{"compound": "a-InGaZnO (In:Ga:Zn = 3:1:2)", "system": "O atom (bonded to 1 In, 1 Ga and 2 Zn at 1.83 to 2.34 Å), sample 5, generated by quenching, no defect introduced", "method": "LAK on r2SCAN geometries", "remark": "such values missed their lab check; a learned potential made the glass; the sign means little, as η is near 1", "¹⁷O quadrupole coupling C_Q (eQV_zz/h) [MHz]": 3.11}
{"compound": "amorphous In-Zn oxide (In:Zn = 1:3)", "system": "O atom (bonded to 1 In and 4 Zn at 1.99 to 2.44 Å), defect-free, quenched sample 4", "method": "HSE06 on r2SCAN geometries", "remark": "such values missed their lab check; a learned potential made the glass", "¹⁷O quadrupole coupling C_Q (eQV_zz/h) [MHz]": 2.71}
{"compound": "amorphous oxide of In and Ga in the atomic ratio 2:1", "system": "O atom (bonded to 2 In and 1 Ga; 2.53 Å from the defect) at interstitial H (charge -1; as H on metal; nearest metals Ga at 1.5 Å, Ga at 2.6 Å, Ga at 2.9 Å, In at 2.9 Å and In at 3.3 Å)", "method": "LAK on r2SCAN geometries", "remark": "such values missed their lab check; a learned potential made the glass; usually not the lowest form at this charge; includes a lasting rearrangement of the glass", "¹⁷O quadrupole coupling C_Q (eQV_zz/h) [MHz]": 5.47}
{"compound": "InGaZnO4 (amorphous)", "system": "O atom (bonded to 2 In and 2 Ga; 3.80 Å from the defect) at interstitial H (charge -1; as H on metal; nearest metals Ga at 1.9 Å, In at 1.9 Å, Ga at 3.2 Å, Ga at 3.2 Å and Ga at 3.4 Å)", "method": "LAK on r2SCAN geometries", "remark": "such values missed their lab check; a learned potential made the glass; usually not the lowest form at this charge; includes a lasting rearrangement of the glass", "¹⁷O quadrupole coupling C_Q (eQV_zz/h) [MHz]": 2.53}
{"compound": "amorphous In-Ga-Zn oxide (In:Ga:Zn = 2:1:3)", "system": "O atom (bonded to 2 In and 1 Zn; 2.09 Å from the defect) at interstitial H (charge -1; as a hydroxyl; nearest metals Zn at 2.5 Å, Zn at 2.5 Å, Zn at 2.6 Å, In at 2.7 Å and In at 2.7 Å)", "method": "r²SCAN", "remark": "such values missed their lab check; a learned potential made the glass; metals trap two of the electrons, and in HSE06 such forms are almost never as stable as charge +1; includes a lasting rearrangement of the glass", "¹⁷O quadrupole coupling C_Q (eQV_zz/h) [MHz]": -5.86, "quadrupolar asymmetry parameter ηQ": 0.50}
{"compound": "a-InGaZnO (In:Ga:Zn = 2:2:1)", "system": "O atom (bonded to 1 In and 2 Ga at 1.84 to 2.22 Å), sample 8, generated by quenching, no defect introduced", "method": "r²SCAN", "remark": "such values missed their lab check; a learned potential made the glass", "¹⁷O quadrupole coupling C_Q (eQV_zz/h) [MHz]": 5.48, "quadrupolar asymmetry parameter ηQ": 0.17}
{"compound": "a-InGaZnO (In:Ga:Zn = 1:1:4)", "system": "O atom (bonded to 1 In and 3 Zn; 3.58 Å from the defect) at an O vacancy (charge +2; the missing O was bonded to 1 In and 3 Zn; nearest metals In at 1.6 Å, Zn at 2.5 Å, Zn at 2.5 Å, Zn at 2.7 Å and Ga at 3.0 Å)", "method": "HSE06 on r2SCAN geometries", "remark": "such values missed their lab check; a learned potential made the glass", "¹⁷O quadrupole coupling C_Q (eQV_zz/h) [MHz]": -3.09}
{"compound": "a-InGaZnO (In:Ga:Zn = 1:2:1)", "system": "O atom (bonded to 2 In, 1 Ga and 1 Zn; 3.27 Å from the defect) at interstitial H (charge -1; as a hydroxyl; nearest metals Zn at 2.4 Å, Ga at 2.5 Å, Zn at 2.6 Å, Ga at 2.7 Å and Zn at 2.7 Å)", "method": "r²SCAN", "remark": "such values missed their lab check; a learned potential made the glass; it may ionize in a larger cell; metals trap two of the electrons, and in HSE06 such forms are almost never as stable as charge +1; the sign means little, as η is near 1", "¹⁷O quadrupole coupling C_Q (eQV_zz/h) [MHz]": 2.84, "quadrupolar asymmetry parameter ηQ": 0.95}
{"compound": "amorphous In2O3", "system": "O atom (bonded to 3 In; 3.06 Å from the defect) at an O vacancy (charge 0; the missing O was bonded to 3 In; nearest metals In at 1.7 Å, In at 2.1 Å, In at 2.3 Å, In at 3.3 Å and In at 4.0 Å)", "method": "r²SCAN", "remark": "such values missed their lab check; a learned potential made the glass; the structure isn't a minimum in HSE06; it may ionize in a larger cell", "¹⁷O quadrupole coupling C_Q (eQV_zz/h) [MHz]": 4.76, "quadrupolar asymmetry parameter ηQ": 0.38}
{"compound": "amorphous In-Ga oxide (In:Ga = 1:1)", "system": "O atom (bonded to 3 In and 1 Ga at 1.92 to 2.28 Å), defect-free, quenched sample 1", "method": "r2SCAN with semicore states", "remark": "such values missed their lab check; a learned potential made the glass", "¹⁷O quadrupole coupling C_Q (eQV_zz/h) [MHz]": 4.00}
{"compound": "amorphous In-Ga-Zn oxide (In:Ga:Zn = 1:3:2)", "system": "O atom (bonded to 2 Ga and 1 Zn at 1.83 to 1.90 Å), defect-free, quenched sample 7", "method": "LAK on r2SCAN geometries", "remark": "such values missed their lab check; a learned potential made the glass", "¹⁷O quadrupole coupling C_Q (eQV_zz/h) [MHz]": 4.51}
{"compound": "amorphous Ga-Zn oxide (Ga:Zn = 2:1)", "system": "O atom (neighbours Ga at 1.81 Å (which has 4 O), Ga at 1.85 Å (4 O), Ga at 2.17 Å (4 O); 2.59 Å from the defect) at an O vacancy holding one H (charge -1; as H on metal; the missing O was bonded to 3 Ga; nearest metals Ga at 1.4 Å, Ga at 1.6 Å, Ga at 2.2 Å, Ga at 3.4 Å and Zn at 3.4 Å)", "method": "HSE06 on r2SCAN geometries", "remark": "such values missed their lab check; a learned potential made the glass; metals trap two of the electrons, and in HSE06 such forms are almost never as stable as charge +1", "¹⁷O quadrupole coupling C_Q (eQV_zz/h) [MHz]": -5.79, "quadrupolar asymmetry parameter ηQ": 0.82}